Simulation summary

formula & space group & theory & remark & magnetization M [μ_B/atom] \\
\hline
LiHoS₂ & #113 & r2SCAN+rVV10 & 4f moments left out & 0.00 \\
Gd2ZnAs2O & R-3m & LAK & - & 0.00 \\
Be₃WN₄ & #215 & r2SCAN & - & 0.00 \\
Zr₃B₄Se & #187 & PBEsol & - & 0.00 \\
HfZr₂TiN₄ & #123 & r2SCAN & - & 0.00 \\
KNa₃Ta₂W₂O₁₂ & #166 & r2SCAN & - & 0.00 \\
CoAl₃ & #194 & r2SCAN & - & 0.00 \\
CuAuAl₂O₄ & #187 & r2SCAN+U & - & 0.00 \\
MnSnGeO5 & P-1 & r2SCAN+U & - & 0.00 \\
Y₂NiB₁₀ & #55 & r2SCAN & - & 0.00 \\
ScNbC₂ & #166 & PBEsol & - & 0.00 \\
NiZn₂ & #65 & r2SCAN & - & 0.00 \\
PaUTi & #12 & r2SCAN & - & 0.00 \\
ordered In₁.₅Ga₀.₅O₃ & #146 & HSE06 & - & 0.00 \\
BaCeSb₂ & #166 & r2SCAN+rVV10 & - & 0.00 \\
ZrTaB₄ & #166 & r2SCAN & - & 0.00 \\
ReAl2Si & P42/mnm & r2SCAN & - & 0.00 \\
NaGdMnTiO₆ & #7 & r2SCAN & - & 0.00 \\
Na₂Cd₃Si₃O₁₀ & #15 & r2SCAN & - & 0.00 \\
BeP2 & I41/amd & HSE06 & - & 0.00 \\
Cu₄S₅ & #160 & r2SCAN+rVV10 & - & 0.00 \\
Mg4PdPtAg2 & P4/mmm & r2SCAN+rVV10 & - & 0.00 \\
CsInZrTe₃ & #14 & r2SCAN & - & 0.00 \\
nickel diphosphide (NiP₂) & #61 & r2SCAN & - & 0.00 \\